First-principles data

According to mBEEF, a neutral tungsten vacancy in NbWS₃Te [Pm] (36-atom cell, from the pure elements) (remark: doubtful: it includes the strain energy of another functional's geometry) has an energy of formation of 3.91 eV.
According to rev-vdW-DF2, a neutral titanium-on-rhodium antisite defect in TiRhCo₂ [P4/mmm] (32-atom cell, from the pure elements) (remark: doubtful: it includes the strain energy of another functional's geometry) has an energy of formation of 0.39 eV.
According to r2SCAN+rVV10, the (100) surface plane of Hf₂CoGe₂ [P4/mbm] (12.4 Å film) has a density of states within about 0.2 eV of the Fermi energy of 0.379 states/eV per atom.
According to r²SCAN, CaNi4Ga6 [P-6m2] has a density of states within about 0.4 eV of the Fermi energy of 0.375 states/eV per atom, a G_H of 49.35 GPa, a Young's modulus E in the Hill approximation of 129.9 GPa, a c11 of 179.7 GPa, a c12 of 91.67 GPa and a c13 of 80.82 GPa.
According to HSE, the (110) surface of orthorhombic PtSi [Pnma] (4.5 Å film) (remark: doubtful) has a density of states within about 0.2 eV of the Fermi energy of 0.296 states/eV per atom.
According to HSE, H substituting for O in cubic Sc2O3 [Ia-3] (1 in 24) has a substitution energy E_sub of 6.13 eV.
According to optB86b-vdW, the (101) surface plane of Sc₄ZrAg [P4/mmm] (9.3 Å film) (remark: doubtful: it includes the strain energy of another functional's geometry) has a γ_surf of 1.54 J m-2.
At the r2SCAN+D3(BJ)-ATM level, a neutral lanthanum vacancy (site 2 of 2) in SrLaO [P1̄] (36-atom cell) shows a density of states within about 0.4 eV of the Fermi energy of 0.800 states/eV per atom.
According to r²SCAN, the (100) surface plane of CuSbSe [Pmn2₁] (3.8 Å film) has a CBM depth below vacuum of 4.39 eV.
According to HSE, the (110) surface of WPd4Au [Pmmm] (4.5 Å film) has a work function φ of 4.95 eV.
At the PBEsol+DMFT level, TiTaMo₂ [P4mm] shows a largest persistent d-electron local moment in the paramagnet of 0.143 Bohr magnetons and a max. d-shell μ_inst of 1.764 Bohr magnetons.
According to r²SCAN, a neutral phosphorus vacancy in Li₂Ba₂PSb [P6̄m2] (24-atom cell) has a total spin moment per cell of 0.925 Bohr magnetons and a largest atomic spin magnetic moment of 0.013 Bohr magnetons.
At the r2SCAN+rVV10 level, the (110) surface of RhPt2Ni2Al5 [P4/mmm] (6.2 Å film) shows a density of states within about 0.2 eV of the Fermi energy of 0.424 states/eV per atom.
According to r²SCAN, a neutral Se vacancy (site 1 of 2) in Zn2SSe [Pmc21] (32-atom cell, from the pure elements) has an energy of formation of 3.61 eV.
At the MACE-MPA-0 (machine-learned potential) level, a neutral magnesium vacancy (next to 5 Mg and 3 Pt) in Mg₅Pt₂ [P1̄] (28-atom cell, Pt-rich) shows an energy of formation of 0.45 eV.
At the PET-OMat-S (machine-learned potential) level, Na₃Ba₃As₂Bi [P6̄2m] shows a bulk modulus B of 28 GPa.